compound & symmetry & system & theory & total energy with respect to the P-3m1 configuration with 10% unlike-atom pairs [meV atom⁻¹] \\
\hline
WSTe & P-3m1 & P-3m1 order with 15% unlike pairs & PBE+D3(BJ) & 4.770 \\